delta-MgB2H8, -1% (100) biaxial strain | DFT-LDA | electron effective mass m*: 0.51 mₑ
hcp Pd (space group P63/mmc) | GGA-PBE (remark: without LO-TO splitting) | ω_max(Γ): 205 1/cm
CdHgSe2 (space group R3m), -3% biaxial strain in the (0001) plane, other dimensions held | HSEsol | theoretical min. direct gap: 0.498 eV
In5PAs4 (space group R3m) | PBE+D3(BJ) (remark: doubtful) | single-crystal elastic constant C44: 21.69 GPa | VRH Poisson's ratio: 0.319 | empirically estimated Vickers hardness: 3.602 GPa | longitudinal wave speed cL in a polycrystal: 4.108 km s⁻¹ | vt (polycrystal): 2.118 km s⁻¹ | Debye characteristic temperature from elastic data: 231.8 K